First-principles data

| Formula | Symmetry | Case | Functional | Result |
|---|---|---|---|---|
| LiCd2AlSiP4 | C2 | - | DFT (r2SCAN) | ρ 3.75 g cm⁻³; decomposition energy (negative if stable) 52 meV per atom; atomisation energy per atom 3.27 eV per atom |
| orthorhombic In1 Se1 | No. 58 | (031) surface plane | r2SCAN+rVV10 | surface energy γ 0.58 J/m² |
| tetragonal Ca1 Cu2 O4 | No. 88 | - | r2SCAN+U | bulk modulus 131 GPa |
| GaVO4 | I-4 | - | r2SCAN+U | cell volume per atom 19.4 Å3/atom |
| monoclinic K4 Mg3 Rb2 Se6 Si3 Te6 | No. 5 | - | r2SCAN+rVV10 | cell volume per atom 34.0 Å3/atom |
| Ti2Nb2InSnB6 | P3m1 | - | DFT (r2SCAN) | ρ 6.79 g cm⁻³; decomposition energy (negative if stable) 79 meV per atom; atomisation energy per atom 6.18 eV per atom; density of states at the Fermi level 0.25 per eV per atom |
| tetragonal Ge1 Sc1 Te1 | No. 129 | - | r2SCAN+rVV10, with faces that a learned potential relaxed and DFT didn't | formation energy of a 5 nm nanoparticle from MLIP-relaxed slabs (no DFT relaxation) -0.780 eV per atom |
| Mo3RhPt2 | Pmma | - | DFT (PBEsol) | ρ 14.75 g cm⁻³; decomposition energy (negative if stable) -12 meV per atom; density of states at the Fermi level 0.52 per eV per atom |
| monoclinic Cd3 Cl4 F2 H12 I6 O3 | No. 8 | - | DFT (r2SCAN) | formation energy -0.92 eV per atom |
| monoclinic Hf2 La1 N10 Ta2 Y3 | No. 6 | - | DFT (PBEsol) | G 111 GPa; Young's modulus (Y) 278 GPa |
| orthorhombic Co1 Cs1 Ga1 O6 Ru1 | No. 20 | - | r2SCAN+rVV10 | bulk modulus 65 GPa |
| orthorhombic B1 Co3 | No. 62 | (201) surface plane | DFT (r2SCAN) | surface energy γ 2.62 J/m² |